- AgI-IV: r2SCAN+rVV10 ΔH$_{f}$ -0.27 eV/atom; vs lab value: AgI (hexagonal, P63mc): formation enthalpy -14.9 kcal/mol
- Cd$_{2}$SrAs$_{2}$ (P-3m1, trigonal): r2SCAN+rVV10 ΔH$_{f}$ -0.78 eV/atom
- Ru4SnGe3 (R3): r²SCAN ΔH$_{f}$ -0.17 eV/atom
- MgAg$_{2}$SiO$_{4}$ (I-4, tetragonal): r²SCAN ΔH$_{f}$ -1.94 eV/atom